When Ba2AgO2Cl in #166 is calculated with r2SCAN, the magnetic moment is 0.00 μB per atom.